DFT results

monoclinic Zn4MnS5 (Cm, #8), (1 1 -4) slab, Zn4MnS5-terminated, with Zn4MnS5 beneath, from the bulk band edges by hybrid DFT (HSE06) → ionization potential 6.7 eV
Cu2MgSiSe3.583S0.417 (Pmn21), random alloy by DFT (r2SCAN) → volume 22 Å³/atom
orthorhombic Nb2PS10 (P21212, #18), neutral phosphorus vacancy, in the phosphorus-rich limit by r2SCAN+rVV10 (remark: ends as S on P's site beside a vacancy of S) → formation energy 2.4 eV
orthorhombic In2AlN3 (Cmc21, #36), magnesium substituting for aluminum by hybrid DFT (HSE06) (remark: further charges may be stable) → transition level above valence band (0/-1) 0.47 eV, transition level below conduction band (0/-1) 1.59 eV
orthorhombic BaZnSnS4 (Fdd2, #43), hydrogen interstitial by hybrid DFT (HSE06) → transition level above valence band (+1/-1) 2.28 eV, transition level below conduction band (+1/-1) 1.14 eV
monoclinic Sr2NdSbO6 (P21/c, #14), (1 0 -1) slab, O-terminated, with O and O beneath, from the bulk band edges by hybrid DFT (HSE06) (remark: 4f levels left out) → electron affinity 1.1 eV
monoclinic Cu2ZnSiTe2S2 (C2, #5), phosphorus substituting for silicon by r2SCAN with HSE06 band edges → emission width at 300 K (hole capture at charge 0) 0.30 eV
monoclinic CuGaOS (P21/c, #14), magnesium substituting for gallium, growth conditions most conducive to defect formation by r2SCAN with HSE06 band edges → formation energy with Fermi level in mid gap 0.57 eV